DFT results

Co2NiAl3 (space group P4/mmm) was studied in MACE-MPA-0 (machine-learned potential) (remark: without LO-TO splitting), where its highest zone-center phonon equals 350 cm-1.
Within DFT (PBEsol), Ga2Al2N3P (space group P3m1) (remark: without LO-TO splitting) is found to have a highest zone-center phonon of 714 cm-1.
ZnTi5 (space group P-6m2) was studied in DFT (PBEsol) (remark: without LO-TO splitting), where its highest zone-center phonon equals 255 cm-1.
gadolinium oxybromide (GdOBr) (space group P4/nmm) was studied in r2SCAN meta-GGA (remark: without LO-TO splitting), where its highest zone-center phonon equals 624 cm-1.